r²SCAN with HSE06 band edges gives a H interstitial defect in barium magnesium tetrafluoride (BaMgF4) (space group No. 36) (at the chemical potential limit most favorable to the defect) a charge-state +1 formation energy (EF at the VB maximum) of -3.66 eV, a charge-state 0 formation energy (EF at the VB maximum) of 3.27 eV and a charge-state -1 formation energy (EF at the VB maximum) of 9.22 eV.

r²SCAN+rVV10 gives a dilute Al impurity in α-tin(II) oxide (remark: it replaces Sn) an enthalpy of solution at saturation of 2.62 eV, a solute-induced volume change of -8.0 Å³ per solute atom and a binding energy Eb of the most strongly bound adjacent solute–vacancy pair of 0.99 eV.

r²SCAN with HSE06 band edges gives a Nb atom occupying a Ti lattice site in α-Y2TiO5 a free-to-bound emission linewidth at 300 K (hole capture in charge state 0) of 0.64 eV.

DD-RSH-CAM gives a N vacancy in ordered Ga0.125Al0.875N (space group No. 8) (site 4b, x/a = 0.15, y/b = 0.25, z/c = 0.17) a free-to-bound emission linewidth at 300 K (hole capture in charge state 0) of 0.63 eV.